Computed values

According to r2SCAN-D4//ωB97X-D3(BJ), the gas-phase dissociative ionization e⁻ + AlMe(SiH3) → AlMe⁺ + SiH3 + 2 e⁻ (remark: not checked against measurements) has a thermochemical threshold energy at 0 K of 9.18 eV.
At the r2SCAN ΔSCF on r2SCAN+rVV10 geometries level, a C atom (bonded to O, and to O and Ga of the surface) of intact adsorbed CO on amorphous InGaZnO4 with 6.9 OH per nm² (coverage 0.86 per nm²) (remark: its lab check passed, but had no case like this; one small patch, and a learned potential made the glass; the surface is metastable, as it has a lower form; at best metastable, as a reacted form is lower; a bond of the surface opens; less sure, as electrons probably drifted into a level that the hole pulls down) shows a core-level C 1s binding energy (from the vacuum level of the adsorbate-free surface, calibrated to one measured line) of 292.31 eV.
According to PBEsol, perovskite SrTiO3 with 1 N for O and 1 F for O in 4 formula units (lowest arrangement found, stress-free, space group P1, pseudocubic axes a ≤ b ≤ c) (remark: not checked against measurements; functionals give different space groups; the cell is polar, so this may be a frozen ferroelectric's response; omits the quantum motion that keeps real SrTiO3 non-polar; includes local shifts around the defects) has an ionic polarization from formal charges of 9.3 μC/cm².
At the LAK on r2SCAN geometries level, a Zn atom (bonded to 4 O at 1.93 to 2.06 Å) in amorphous 4:2:3 indium-gallium-zinc oxide (quenched, defect-free, sample ID 4) (remark: such values missed their lab check; a learned potential made the glass) shows a quadrupole coupling C_Q of ⁶⁷Zn of 24.1 MHz.
At the PBEsol on r2SCAN geometries level, slip along [001] on the (110) plane of RhAl (space group Pm3̄m, cubic) (in-plane biaxial strain of −2% (negative = compressive)) (remark: not checked against measurements) shows a unstable stacking fault energy (relaxed only along the normal) of 1515 mJ/m².
According to r2SCAN+rVV10, the reaction Mo* + 5 CO(g) → Mo(CO)5(g) at the added Mo atom (originally bonded to 4 Mo) on Mo(110) with a single adatom (cell area 1.75 nm²) (remark: not checked against measurements) has an overall reaction energy per atom removed of -4.35 eV.
At the ωB97M-V//ωB97X-D3(BJ) level, the Sn–S bond in gas-phase SnS (remark: not checked against measurements; an atom's spin-orbit lowering may be too small) shows a bond dissociation energy at 0 K of 4.78 eV.
According to r2SCAN + Boltzmann transport with a constant mean free path, SrPd₂Bi₂ (space group P4/nmm, tetragonal) (r2SCAN-optimized geometry) (remark: this method missed its lab check; without dispersion, so weakly bound layers or chains may lie too far apart; so anisotropic that a polycrystal's value can lie far from the mean) has an apparent carrier density from the size of the mean Hall coefficient at 295 K of 2.49 ×10²² cm⁻³ and a Hall mobility at 295 K per nm of mean free path of 1.28 cm²/(V s).
According to r2SCAN ΔSCF on r2SCAN+rVV10 geometries, a C atom (in C6H16HfN2; bonded to 2 H, N and C; one of 2 alike) of the adsorbed product of the step O-Hf(NEtMe)3* + H → O-Hf(NEtMe)2* + HNEtMe (earlier: Hf(NEtMe)4 binds at O-H and loses NEtMe as HNEtMe) on (101) surface of α-cristobalite SiO₂ with a single-silanol density of 4.9 nm⁻² (at a coverage of 0.61/nm²) (remark: not checked against measurements; the product may have lower forms) has a core-level C 1s binding-energy shift (relative to C bonded to 2 H, N and C in gaseous Hf(NEtMe)4) of 0.02 eV, an initial-state part of the C 1s shift (relative to C bonded to 2 H, N and C in gaseous Hf(NEtMe)4) of 0.62 eV and a final-state (screening) part of the C 1s shift (relative to C bonded to 2 H, N and C in gaseous Hf(NEtMe)4) of -0.60 eV.
According to HSE06, O vacancy in the vicinity of the a-InGa₃Zn₂O₈/a-HfO₂ interface (3-coordinated site (all Hf) in amorphous HfO₂, 4.2 Å away from interface 2) (remark: one site in one model; shallow levels aren't counted; a lower structure may be missing) has a stable charge across the gap of amorphous InGa3Zn2O8 of 2 e.
According to r2SCAN+rVV10//rev-vdW-DF2, cyclo[C(C(CH₂)(CH₃))CHCHC(CH₃)(O)CHCH]_ad → cyclo[C(C(CH)(CH₃))CHCHC(CH₃)(O)CHCH]_ad + H_ad on the (101̄1) surface of Ru (remark: the same calculation in rev-vdW-DF2 missed its lab check) has an activation barrier from the adsorbed reactant of 0.58 eV.
At the r2SCAN+rVV10//rev-vdW-DF2 level, cyclo[C(CH₂CH₃)(SiH₂)CHCHCHCH]* decomposition to adsorbed ethylcyclopentadienyl and SiH₂* over Ni/Si-terminated NiSi(111) (remark: not checked against measurements) shows a reaction energy (each species adsorbed separately) of -0.86 eV.